First-principles data

formula; method; remark; thermochemical threshold energy at 0 K [eV]
gas-phase dissociative electron attachment e⁻ + GePhCl3 → GePhCl2⁻ + Cl; B2GP-PLYP-D3(BJ)//ωB97X-D3(BJ); not checked against measurements; 0.95
electron-induced cleavage of a free RhH(PF3)3 molecule into neutral RhH(PF3)2, the PF3⁺ fragment ion and 2 outgoing electrons; PBE0-D3(BJ)//ωB97X-D3(BJ); not checked against measurements; 12.97
dissociative electron attachment to gas-phase IrHCl yielding IrH⁻ + Cl; CCSD(T)//ωB97X-D3(BJ); not checked against measurements; 1.90
the gas-phase dissociative electron attachment e⁻ + SeMe(NCO) → SeMe + NCO⁻; CCSD(T)//ωB97X-D3(BJ); not checked against measurements; -0.96